compound, system, theory, remark, migration barrier for a neighbouring W atom jumping into the vacancy [eV]
W vacancy in amorphous WSi2, average over sites, RPBE on r2SCAN geometries, not checked against measurements; a learned potential made the glass; sites were chosen for an easy hop of the host's atom, 2.24
W vacancy in amorphous WN, average over sites, DFT (r2SCAN), not checked against measurements; a learned potential made the glass; sites were chosen for an easy hop of the host's atom, 1.21